{"formula": "CH₃CO(a) → CH₂CO(a) + H(a) on the Si-terminated (111) face of CoSi₂", "xc": "rev-vdW-DF2", "remark": "this method missed its lab check", "activation barrier from the adsorbed reactant [eV]": 1.29}
{"formula": "amorphous InGaZnO4", "case": "O atom (bonded to 1 In, 2 Ga and 1 Zn at 1.87 to 2.26 Å), defect-free, quenched sample 5", "xc": "LAK on r²SCAN geometries", "remark": "such values missed their lab check; a learned potential made the glass; the sign means little, as η is near 1", "quadrupole coupling C_Q of ¹⁷O [MHz]": 1.96}
{"formula": "a-Ta₂O₅ with an OH site density of 4.7 sites/nm²", "case": "reaction O-H* + Ru(tmm)(CO)3 → O-Ru(CO)3(tmm·H)* (Ru(tmm)(CO)3 = tricarbonyl(trimethylenemethane)ruthenium) at a full inhibitor layer of butanethiol (bound by BuSH + OH* → C4H9S* + H2O; 3.1 per nm²), less one molecule per cell,, supercell area 1.27 nm², p_gas = 10 Pa", "xc": "transition-state theory on HSE06-D3(BJ)//r²SCAN+rVV10", "remark": "not checked against measurements; an unconfirmed saddle; one patch of a glass that a learned potential made; the product can fall back, so it assumes a further step that takes 1 s; the slab has a lower form; with estimated vibrations", "log10 of the net rate per site in s⁻¹, ignoring competing reactions (150 °C)": -3.6, "log10 of the net rate per site in s⁻¹, ignoring competing reactions (250 °C)": -5.7, "log10 of the net rate per site in s⁻¹, ignoring competing reactions (350 °C)": -7.0}
{"formula": "freestanding (100) film of orthorhombic TiO₂ (brookite, space group Pbca) with a thickness of 6 cation layers", "case": "each surface loses 1 O per 28 Å² cell and gains 2 F per O lost, hkl referred to a 9.2 × 5.4 × 5.1 Å cell", "xc": "r²SCAN on r²SCAN+rVV10 geometries", "remark": "not checked against measurements; these methods wrongly put other TiO2 phases below rutile", "energy relative to the bulk rutile (P42/mnm) phase and free HF and H2O at 0 K [meV per cation]": 6.4, "energy of the crystal that it was cut from relative to the bulk rutile (P42/mnm) phase [meV per cation]": -28.7}
{"formula": "gas-phase dissociative electron attachment e⁻ + TiCl(OMe)2 → TiCl(OMe)⁻ + OCH3", "xc": "ωB97M-V//ωB97X-D3(BJ)", "remark": "not checked against measurements; unsure, as CCSD(T) disagrees", "thermochemical threshold energy at 0 K [eV]": 3.55}
{"formula": "zinc-blende boron arsenide", "case": "silicon at the boron position, BTE-RTA, T = 300 K, q = +1, n_def = 1e20 cm⁻³, carrier-phonon scattering not included", "xc": "PBEsol (partly with r²SCAN force constants) + T-matrix and Boltzmann transport", "remark": "the same calculation in r2SCAN missed its lab check on dopants that give free carriers", "phonon frequency (below which 50% of the heat is carried) [THz]": 4.3, "phonon mean free path (below which 50% of the heat is carried) [nm]": 370}
{"formula": "SiF₄_ads → SiF₃_ads + F_ads on silicon-terminated tetragonal MoSi₂(112)", "xc": "harmonic transition-state theory on r²SCAN+rVV10//rev-vdW-DF2", "remark": "the same calculation in rev-vdW-DF2 missed its lab check on barriers; DFT didn't follow the whole path", "log10 of the forward rate constant in s⁻¹ (200 °C)": 2.1, "log10 of the forward rate constant in s⁻¹ (300 °C)": 3.8, "log10 of the forward rate constant in s⁻¹ (400 °C)": 4.9, "log10 of the backward rate constant in s⁻¹ (300 °C, per site at unit coverages)": -4.7, "log10 of the reaction probability per collision from the gas (300 °C)": -9.0}
{"formula": "isolated system of one neutral helium atom and one neutral boron atom", "case": "lowest-energy electronic solution found, interaction potential in units of the bare nucleus–nucleus Coulomb energy", "xc": "scalar-relativistic r²SCAN", "remark": "not checked against measurements", "screening function (2 Å apart)": 0.00368, "screening function (2.2 Å apart)": 0.00223, "screening function (2.4 Å apart)": 0.00132, "screening function (2.6 Å apart)": 0.000782}
{"formula": "amorphous SiN:H network in which H makes up 20% of the atoms (Si₄₄N₆₂H₂₆ cell)", "case": "reaction Si-H + H2O → Si-OH + H2 of one molecule with one Si-H bond, one 1.48 Å bond chosen for a low-energy saddle point, first coordination shell 1 H + 3 N around the attacked Si and 1 Si around the leaving H", "xc": "r²SCAN+rVV10", "remark": "the glass is a bond-switching model; other bonds change too", "zero-point correction to the transition-state energy (relative to the free gas and the empty glass) [eV]": 0.03}
{"formula": "TiBr/C54-TiSi₂(111) (Si-terminated, Si precoverage 8.8 nm⁻²)", "case": "A = 1.36 nm²", "xc": "r²SCAN+rVV10//rev-vdW-DF2", "remark": "the same calculation in rev-vdW-DF2 missed its lab check on clean surfaces", "formation energy (against Ti(s), HBr(g) and H2(g)) [eV]": -2.78, "change in adsorption energy from the clean surface (positive if weaker) [eV]": -0.18}
{"formula": "La3Se4", "sg": "I-43d", "case": "r2SCAN structure", "xc": "LAK", "remark": "without dispersion, so weakly bound layers or chains may lie too far apart", "product ρλ of resistivity and mean free path (constant mean free path) [×10⁻¹⁶ Ω m²]": 25.8}
{"formula": "amorphous In-Ga oxide (In:Ga = 1:5)", "case": "In atom (with a share of the trapped electrons; neighbours O at 2.15, 2.15, 2.28 and 2.35 Å; nearest metal In at 2.94 Å; 2.03 Å from the defect) at an O vacancy (charge 0; the missing O was bonded to 2 In and 2 Ga; nearest metals In at 2.0 Å, In at 2.0 Å, Ga at 2.1 Å, Ga at 2.5 Å and Ga at 3.1 Å)", "xc": "HSE06 ΔSCF on r²SCAN geometries", "remark": "not checked against measurements; a learned potential made the glass", "core-level In 3d binding-energy shift (relative to its element's mean in the defect-free film) [eV]": -0.49}